At the r2SCAN meta-GGA level, Zr at the Σ13 (431)[-111] symmetric tilt grain boundary in fcc Cu (one solute atom per 0.98 nm²) (remark: this method missed its lab check) shows a segregation energy at the most stable site, relative to a substitutional site in bulk Cu (negative = favorable segregation) of -1.41 eV.